{"formula": "Ge(100)-(2×1), with one OH and one H on each dimer, and every OH on the same side of the row", "case": "band of the bend of OH bonded to Ge (4 modes per cell), 1.3 nm² cell", "xc": "DFT (PBEsol)", "harmonic vibrational frequency (intensity-weighted average) [cm⁻¹]": 922}